Computed values

Within DFT (r2SCAN), Ti4AlBi2 (I4/mcm) is found to have a titanium 3d density of states at the Fermi energy per eV per titanium atom of 0.74, an aluminum 3p density of states at the Fermi energy per eV per aluminum atom of 0.071, a bismuth 6s density of states at the Fermi energy per eV per bismuth atom of 0.011 and a bismuth 6p density of states at the Fermi energy per eV per bismuth atom of 0.15.

Within DFT (r2SCAN), YMnC2 (P63/mmc) is found to have an yttrium 4d density of states at the Fermi energy per eV per yttrium atom of 0.33, a manganese 3d density of states at the Fermi energy per eV per manganese atom of 0.45 and a carbon 2p density of states at the Fermi energy per eV per carbon atom of 0.10.